| Crystal | Symmetry | Case | Theory | Remark | Result | experiment |
|---|---|---|---|---|---|---|
| Si₃CGe₂ | I4̄m2 | - | PBEsol | - | average volume per atom 16.9 Å3/atom | - |
| In3Al3AsP2Bi3 | Cm | - | PET-OMat-S+D3(BJ) (machine-learned potential) | - | G_VRH 24.58 GPa; VRH-averaged elastic modulus E 63.30 GPa; max. Γ phonon freq. (computed cell) 407.5 1/cm; mixing energy relative to InAlAsBi and InAlPBi in the R3m structure -0.453 meV per atom; Poisson's ratio (Voigt–Reuss–Hill average) 0.288; isotropic aggregate VP 3.825 km/s | - |
| Fe₂AsCl | P4mm | ultrathin sheet, number of layers: 2 | PBE+D3(BJ) | - | magnetic moment 1.19 μB/atom | - |
| Co₂AgCu₂ | C2/m | - | EAM (force field) | - | min. optical phonon freq. at Γ (imag. as negative) 124.5 1/cm | - |
| PtNiCuAl₃ | P4mm | neutral Pt vacancy defect, supercell of 24 atoms | r2SCAN | - | maximum host-atom displacement 0.109 angstrom | - |
| In₄Ga₂PNAs₄ | C222 | - | PET-MAD-S 1.6 (machine-learned potential) | - | average volume per atom 23.6 Å3/atom | - |
| MgO | I4/mmm | N substituting for O, under +0.8% of biaxial strain in the (001) plane, 1 in 27 | r2SCAN+D3(BJ)-ATM | - | cell spin magnetic moment 1 Bohr magnetons; largest local spin magnetic moment μ_spin 0.581 Bohr magnetons | - |
| boron nitride (BN) | P6̄m2 | neutral interstitial B, supercell of 48 atoms | LDA | - | cell spin magnetic moment 1 Bohr magnetons; largest local spin magnetic moment μ_spin 0.317 Bohr magnetons | - |
| Ba4Sc2TaNbO12 | I4/mmm | - | LDA | - | calculated density 6.838 g/cm^3; average nearest-neighbor distance ⟨dNN⟩ 2.142 angstrom; a-axis lattice constant 5.728 angstrom; c-axis length 16.36 angstrom; average distance from Ta to its 6 nearest neighbors 1.993 angstrom; average distance from Nb to its 6 nearest neighbors 1.990 angstrom | - |
| OsRu3GeSn3 | P1 | - | MACE-MPA-0 (machine-learned potential) | - | average volume per atom 16.7 Å3/atom | - |
| ilmenite-type lithium metaarsenate | - | (112̄0) slab, 9.6 Å thick | LDA | - | E_vac − E_CBM 4.85 eV | - |
| AgCuIn₄ | I422 | - | revPBE | - | D(E) averaged from about 0.2 eV below to about 0.2 eV above EF 0.373 states/eV per atom | - |
| InGa₃AlP₅ | R3m | (112̄0) slab, 3.9 Å thick | PBEsol | - | calculated energy band gap 1.86 eV | - |
| ordered Al₀.₅In₀.₅N | P4/mmm | - | PBEsol | - | average volume per atom 10.7 Å3/atom | - |
| ordered PbS₀.₈Se₀.₂ | Immm | (010) slab, 8.9 Å thick | HSE06@PBE | - | IP 4.67 eV | - |
| cubic gallium phosphide | - | neutral Ga vacancy defect, in the gallium-rich limit, using a cell of 32 atoms | PBE+D3(BJ) | doubtful: it includes the strain energy of another functional's geometry | formation energy E_f 4.45 eV | - |
| TiNiSi4 | R-3m | (11-20) surface, 3.6 Å film | PBE | - | work function φ 4.27 eV | - |
| Sb₄AsTe₄Br | Cm | - | HSE06 | doubtful: the step to a band edge, which was taken from another method's bands, may not hold here | calculated energy band gap 0.35 eV | - |
| marcasite iron disulfide | Pnnm | neutral Fe-on-S antisite defect, 24-atom simulation cell, +2% equibiaxial strain parallel to (001) | PBE | - | cell spin magnetic moment 2.001 Bohr magnetons; largest local spin magnetic moment μ_spin 2.152 Bohr magnetons | - |
| Sn₂ZnO₃ | - | neutral O vacancy defect (next to 1 Sn and 3 Zn) in a sheet, supercell of 36 atoms | HSE06 | doubtful | IP 5.20 eV | - |
| CdZn₂O₃ | C2 | - | HSE06@PBE | - | calculated minimum direct band gap 1.709 eV | - |
| Rb₃TaO₈ | I4̄2m | neutral O vacancy defect (site 1 of 2), supercell size: 24 atoms, reference: pure elements | r2SCAN | - | formation energy E_f -0.01 eV | - |
| WO2F2 | Cmcm | sheet, 1 layer | LDA | doubtful: it includes the strain energy of another functional's geometry | formation energy from the elements -2.68 eV atom⁻¹ | - |
| ZnCdP2O6 | R3 | - | PBEsol+D3(BJ) | doubtful: it includes the strain energy of another functional's geometry | mixing energy relative to CdPO₃ and ZnPO₃ in the R3 structure 13.42 meV per atom | - |
| praseodymium (Pr) | P6₃/mmc | - | PBEsol | - | a-axis lattice constant 3.106 angstrom; c-axis length 5.475 angstrom; calculated density 10.23 g/cm^3; average nearest-neighbor distance ⟨dNN⟩ 3.106 angstrom; separation of the closest pair of atoms 3.106 angstrom | Pr (ABAC hexagonal, P63/mmc): density = 6.77 g/cm³ (298 K) |
| RuPt | P4/mmm | with -1.6% equibiaxial strain applied parallel to (001) | LDA (VWN) | - | D(E) averaged from about 0.4 eV below to about 0.4 eV above EF 1.269 states/eV per atom | - |
| calcium nitride chloride (Ca₂NCl) | R3̄m | (112̄0) slab, 10.9 Å thick | HSE06@PBE | - | E_vac − E_CBM 1.44 eV | - |
| CdZn₂Se₃ | P6₃mc | (101̄0) slab, 7.1 Å thick | HSE06@PBE | - | IP 6.16 eV | - |
| Ge₇C | P3m1 | - | LDA | doubtful | D(E) averaged from about 0.4 eV below to about 0.4 eV above EF 0.128 states/eV per atom | - |
| NbNiAl₂ | I4̄m2 | (100) slab, 5.7 Å thick | PET-OMat-S (machine-learned potential) | - | E_surf 1.81 J/m2 | - |
| ordered Sb₂Se₀.₅Te₂.₅ | P1 | neutral interstitial Se, supercell size: 30 atoms, reference: pure elements | PBE+D3(BJ) | - | formation energy E_f 1.41 eV | - |
| arsenic trisulfide (As₂S₃) | P1̄ | - | PBEsol+D3(BJ) | - | directional harmonic mean hole mass ⟨1/mh*⟩⁻¹ 1.163 m_0 | - |